Computed values

GGA-PBEsol run on ordered Ge₀.₅Si₂.₅N₄ in Pm, gallium-on-silicon substitution (Ga_{Si}) (site 2 of 5), site fraction 1/10 (remark: doubtful: the moment doesn't fit the electron count, so bands are partly filled on this k-mesh) finished: net spin moment of the cell = 0.684 μB, largest spin moment on one atom = 0.125 μB
GGA-PBEsol run on ScSi₂TaO₈ in I4̄m2, aluminum-on-silicon substitution (Al_{Si}) (site 1 of 2), x_Al = 16.7% (remark: doubtful: the moment doesn't fit the electron count, so bands are partly filled on this k-mesh) finished: net spin moment of the cell = 0.778 μB, largest spin moment on one atom = 0.099 μB